Simulation summary

NbO2 (Pbca) was studied in PBEsol, where its density of states within about 0.4 eV of the Fermi level equals 0.521 states/eV per atom and its energy relative to the I41/a structure equals 35.67 meV/atom.
Within r²SCAN, Ti₃W₃Al₂C₄ (#156) (+1.6% strain along [0001], no Poisson relaxation) is found to have a density of states within about 0.4 eV of the Fermi level of 0.382 states/eV per atom, an energy relative to the unstrained cell of 3.626 meV/atom and a uniaxial stress, positive in tension of 5.994 GPa.
BaLuP2O8 (P-3m1) was studied in GAM, where its density of states within about 0.4 eV of the Fermi level equals 0.798 states/eV per atom.
Within PBEsol, Ge5Si5C2 (Cm) (+1.6% uniaxial strain along [010]) is found to have a density of states within about 0.4 eV of the Fermi level of 0.172 states/eV per atom, an energy relative to the unstrained cell of 1.379 meV/atom and a uniaxial stress, positive in tension of 1.688 GPa.
Ag₁₃In₃ (#38) was studied in HSE06, where its density of states within about 0.4 eV of the Fermi level equals 0.261 states/eV per atom.
Ni5Cu2Al7 (Cmmm) was studied in BEEF-vdW, where its density of states within about 0.4 eV of the Fermi level equals 0.312 states/eV per atom.
Cu₈Ti₃ (#12) was studied in r²SCAN, where its density of states within about 0.4 eV of the Fermi level equals 0.597 states/eV per atom, its spin polarisation near the Fermi level equals 6.40 % and its largest spin moment on one atom equals 0.462 μB.
Within PBEsol, Nb7Ni (R-3m) is found to have a density of states within about 0.4 eV of the Fermi level of 0.972 states/eV per atom.
Y3Co3Ge (Cmcm) was studied in LDA, where its density of states within about 0.4 eV of the Fermi level equals 1.130 states/eV per atom.
Within HISS, TaCoSe₅ (#63) (+2.25% strain along [100], no Poisson relaxation) is found to have a density of states within about 0.4 eV of the Fermi level of 0.330 states/eV per atom.
Within PBEsol, ZrNbCu₂Sn₄ (#8) (under an applied pressure of 8 GPa) is found to have a density of states within about 0.4 eV of the Fermi level of 0.313 states/eV per atom.
Within PBEsol+SOC, MnN₂Se₂ (#12) (parallel magnetic moments) is found to have a density of states within about 0.4 eV of the Fermi level of 0.270 states/eV per atom, a largest spin moment on one atom of 2.759 μB and a largest orbital moment on one atom, in size of 0.034 μB.
Within mBEEF, Mg₇CuO₈ (#166) (under an applied pressure of 15 GPa) is found to have a density of states within about 0.4 eV of the Fermi level of 0.159 states/eV per atom, a spin polarisation near the Fermi level of -99.99 % and a largest spin moment on one atom of 0.663 μB.
Ti₉Al₃C₂N (#164) (-1.2% (101̄0) biaxial strain) was studied in LDA, where its density of states within about 0.4 eV of the Fermi level equals 0.784 states/eV per atom.
Within PBEsol, BaSrCo₄P₈ (#123) (under an applied pressure of 12 GPa) is found to have a density of states within about 0.4 eV of the Fermi level of 0.525 states/eV per atom.
ScICl (P1) (+1.5% biaxial strain in the (001) plane) was studied in SG4 (remark: doubtful: the average over energy may be far from the value at the Fermi level itself, and can even change the other way), where its density of states within about 0.4 eV of the Fermi level equals 0.660 states/eV per atom.
Lu₂Zn₃Si (#69) was studied in HISS, where its density of states within about 0.4 eV of the Fermi level equals 0.392 states/eV per atom.
Within HISS, Rh₃Ni₃Ru₂Al₈ (#123) (+0.5% (001) biaxial strain) is found to have a density of states within about 0.4 eV of the Fermi level of 0.214 states/eV per atom, an energy relative to the unstrained cell of 0.793 meV/atom and a mean in-plane stress, positive in tension of 1.955 GPa.
Sc₄InY₂P₇ (#166) (under an applied pressure of 4.5 GPa) was studied in SG4, where its density of states within about 0.4 eV of the Fermi level equals 0.176 states/eV per atom.
Within WC, GdCo2Ge2 (I4/mmm) (+4.5% shear strain between [001] and [100]) is found to have a density of states within about 0.4 eV of the Fermi level of 0.730 states/eV per atom and a largest spin moment on one atom of 6.954 μB.
V₂Mo₂Se₃Te₅ (#8) (under an applied pressure of 8 GPa) was studied in LDA, where its density of states within about 0.4 eV of the Fermi level equals 0.601 states/eV per atom.
Within LDA, NiCo3Si8 (Cmmm) (-0.8% biaxial strain in the (001) plane) is found to have a density of states within about 0.4 eV of the Fermi level of 0.274 states/eV per atom, an energy relative to the unstrained cell of 1.775 meV/atom and a mean in-plane stress, positive in tension of -2.792 GPa.
Within vdW-DF2, Ni₃AuSn₂ (#194) (+1.5% (0001) biaxial strain) is found to have a density of states within about 0.4 eV of the Fermi level of 0.559 states/eV per atom.
Au₆Sn₅ (#15) (constrained to the Cu₆Sn₅ lattice) was studied in PBEsol, where its density of states within about 0.4 eV of the Fermi level equals 0.308 states/eV per atom.